We ran SCAN+rVV10 on the (100) facet of Y2GaSi2 (Immm, No. 71) (film thickness 8.0 Å) (remark: doubtful: it includes the strain energy of another functional's geometry) and found that its surface energy per unit area is 1.51 J/m2. We ran GGA-PBEsol on the (10-10) surface of La6GaSb2 (P-62m) (7.4 Å film) and found that its surface energy per unit area is 0.99 J/m2. When the (110) surface of B19 TiPt (Pmma) (8.2 Å film) is calculated with EAM (force field), the surface energy per unit area is 1.97 J/m2. We ran GGA-PBEsol on the (001) surface of Ti5O2 (C2/c) (13.4 Å film) and found that its surface energy per unit area is 2.28 J/m2. When the (110) facet of Ag9Cu (P4/mmm, No. 123) (film thickness 8.1 Å) is calculated with LDA (remark: doubtful: it includes the strain energy of another functional's geometry), the surface energy per unit area is 1.30 J/m2. We ran r²SCAN on the (100) facet of MgCo2B2 (I4/mmm, No. 139) (film thickness 6.9 Å) and found that its surface energy per unit area is 2.67 J/m2. When the (010) facet of TaNb2W2Mo (Cmmm, No. 65) (film thickness 11.4 Å) is calculated with r2SCAN+SOC (remark: doubtful: it includes the strain energy of another functional's geometry), the surface energy per unit area is 2.80 J/m2. When the (110) facet of ordered PbS0.5Se0.5 (I41/amd, No. 141) (film thickness 4.2 Å) is calculated with HSE (remark: doubtful: it includes the strain energy of another functional's geometry), the surface energy per unit area is 0.17 J/m2. We ran r2SCAN+SOC on the (11-20) facet of CuInSn (R-3m, No. 166) (film thickness 4.5 Å) (remark: doubtful: it includes the strain energy of another functional's geometry) and found that its surface energy per unit area is 0.65 J/m2. We ran HSE on the (010) surface of Ni2Si (Pmmn) (3.8 Å film) (remark: doubtful: it includes the strain energy of another functional's geometry) and found that its surface energy per unit area is 2.16 J/m2. When the (11-20) surface of K4CdBi2 (R-3m) (12.2 Å film) is calculated with r2SCAN+SOC (remark: doubtful: it includes the strain energy of another functional's geometry), the surface energy per unit area is 0.24 J/m2. When the (010) facet of Pb4SnS4Se (Cm, No. 8) (film thickness 4.2 Å) is calculated with GGA-PBEsol, the surface energy per unit area is 0.25 J/m2.